Calculated properties

amorphous In-Ga-O with In:Ga = 1:1, O atom (neighbours In at 2.12 Å (which has 5 O), In at 2.19 Å (6 O), In at 2.22 Å (6 O), Ga at 2.22 Å (5 O)), sample 2, generated by quenching, no defect introduced, smeared by 1 eV, energy axis anchored to the peak position measured for ZnO by r2SCAN with half a core hole (remark: such values missed their lab check; a learned potential made the glass) → O K-edge absorption onset at a cross section of 0.25 Mb 531.13 eV, O K-edge XAS intensity-weighted average energy (IWAE, 528–548 eV) 538.42 eV, energy of the 1st of 2 peaks in the oxygen K-edge X-ray absorption spectrum 532.7 eV, hν at the 2nd of 2 O K-edge absorption maxima 539.6 eV
the reaction CoCl* → Co* + Cl* on Co(0001) by harmonic transition-state theory on rev-vdW-DF2 (remark: this method missed its lab check on barriers; the saddle has no imaginary mode on a rigid slab) → log10 k_fwd (s⁻¹) at 200 °C 10.5, log10 k_fwd (s⁻¹) at 300 °C 10.8, log10 k_fwd (s⁻¹) at 400 °C 11.0, base-10 logarithm of the per-site reverse rate constant in s⁻¹ at 300 °C and unit coverages 10.1
amorphous InGaZnO4 cooled from the melt at 3 K/ps, metal with a share of the trapped electrons at an O vacancy holding one H (charge -1; with two electrons trapped on metals) by HSE06 on r2SCAN geometries (remark: such values missed their lab check, which had only other elements; a learned potential made the glass; some sites may ionize in a larger cell; some sites include a lasting rearrangement of the glass; most sites are probably less stable than at charge +1) → mean magnitude of the ¹¹⁵In quadrupolar coupling constant C_Q over the 4 sites coordinated by 5 O 200 MHz
process e⁻ + Pt(CO)2(PH3) → Pt(CO)(PH3)⁻ + CO (DEA, gas phase) by ωB97M-V//ωB97X-D3(BJ) (remark: not checked against measurements) → Eth (thermochemical, 0 K) 0.89 eV
atomic fluorine overlayer on the tungsten (110) surface, slab cell with a surface area of 1.14 nm² by rev-vdW-DF2 → integral formation energy per adsorbate at 0.9 nm⁻², referred to gaseous F2 -3.90 eV, integral formation energy per adsorbate at 2.6 nm⁻², referred to gaseous F2 -3.96 eV, integral formation energy per adsorbate at 5.3 nm⁻², referred to gaseous F2 -3.98 eV, integral formation energy per adsorbate at 7.9 nm⁻², referred to gaseous F2 -3.97 eV, integral formation energy per adsorbate at 10.5 nm⁻², referred to gaseous F2 -3.93 eV, integral formation energy per adsorbate at 14.1 nm⁻², referred to gaseous F2 -3.86 eV
Ga2O3 (amorphous), Ga atom (neighbours O at 1.79, 1.85, 1.94 and 2.07 Å; nearest metal Ga at 3.01 Å; 2.43 Å from the defect) at an O vacancy (charge +2; the missing O was bonded to 3 Ga; nearest metals Ga at 2.4 Å, Ga at 2.5 Å, Ga at 2.6 Å, Ga at 3.5 Å and Ga at 3.5 Å) by r2SCAN ΔSCF (remark: not checked against measurements; a learned potential made the glass; includes a lasting rearrangement of the glass; without the cell's charged background, about 0.2 eV higher per unit of positive charge) → XPS chemical shift ΔEb of the Ga 2p level relative to its mean in the defect-free film 1.15 eV
monoclinic hafnium oxide, Bi_Hf, total magnetic moment 0 μB for q = +1 and 1 μB for q = 0 by r2SCAN + one-dimensional multiphonon theory with HSE06 coupling (remark: one charge is never the lowest (negative U); the host also self-traps holes; other routes probably dominate; depends on where the coupling is taken; such values missed their lab check badly, and real capture can be far faster) → direct nonradiative multiphonon hole capture cross section at T = 300 K, initial charge state 0 1.6e-17 cm²
gas-phase dissociative ionization e⁻ + ZnMePh → ZnMe + Ph⁺ + 2 e⁻ by r2SCAN-D4//ωB97X-D3(BJ) (remark: not checked against measurements) → Eth (thermochemical, 0 K) 11.54 eV
CH3CH2C* → CH3CHC* + H* on N/Ti-terminated TiN(100) by harmonic transition-state theory on optB88-vdW//rev-vdW-DF2 (remark: the same calculation in rev-vdW-DF2 missed its lab check on barriers) → log10 k_fwd (s⁻¹) at 200 °C 4.1, log10 k_fwd (s⁻¹) at 300 °C 5.6, log10 k_fwd (s⁻¹) at 400 °C 6.7, base-10 logarithm of the per-site reverse rate constant in s⁻¹ at 300 °C and unit coverages 8.5
Si(100)-(2×1):Cl surface (one Cl per dimer atom) after substitution of F for Cl at 6.8 sites/nm², recoil ejection of F from the surface, outermost F atom with 1 F-Si bond to the surface, recoil along the outward surface normal, 1.18 nm² cell, 0 K by RPBE on r2SCAN geometries (remark: the same calculation in r2SCAN missed its lab check on differences between elements' cohesive energies) → unrelaxed removal energy of neutral F (all atoms fixed) 5.50 eV
SiHI3* decomposition to SiI3* + H* on the Si termination of C49-TiSi2(021) in the a < c < b cell setting by r2SCAN+rVV10//rev-vdW-DF2 (remark: the same calculation in rev-vdW-DF2 missed its lab check) → Ea from the adsorbed reactant 0.06 eV, saddle-point energy with respect to the gaseous reactant -0.49 eV
BuNH2 adsorbed on bare Mo(110), coverage 0.89 per nm², intact by vdW-DF2 (remark: the same calculation in r2SCAN+rVV10 missed its lab check) → E_slab+ads − E_slab − E_ads,free -1.14 eV
amorphous InGaZnO_x (In/Ga/Zn molar ratio 10/1/1), O atom (bonded to 4 In; to 3 In without the defect; 3.88 Å from the defect) at an O vacancy (charge +2; the missing O was bonded to 4 In; nearest metals In at 2.3 Å, In at 2.4 Å, In at 2.4 Å, In at 2.8 Å and In at 3.4 Å) by LAK on r2SCAN geometries (remark: such values missed their lab check; a learned potential made the glass) → ¹⁷O C_Q 2.95 MHz
gas-phase reaction InMeF2 → InF2 + Me by PBE0-D3(BJ) (remark: not checked against measurements) → bond dissociation enthalpy at 298 K 258.5 kJ mol⁻¹, reaction entropy at 298 K and 1 bar 153 J/(mol K)
adsorbate-free Ir (111) facet, N atom (bonded to O, and to 3 Ir of the surface) of intact adsorbed NO, adsorbed at a surface density of 0.98 × 10¹⁴ per cm² by PBEsol ΔSCF on r2SCAN+rVV10 geometries (remark: not checked against measurements) → N 1s BE shift from N with 3 bonded H neighbors in NH3 vapor (WF of the adsorbate-free surface added) 0.89 eV
Pca2₁ Hf0.5Zr0.5O2, biaxially strained (+1%) (011) film, one Hf16Zr16O64 special quasi-random supercell, monodomain state, direction 1 the long axis and direction 3 the polar axis, with P measured from fluorite by r²SCAN (remark: not checked against measurements) → elastic stiffness C44 90 GPa, elastic stiffness C55 79 GPa, elastic stiffness C66 122 GPa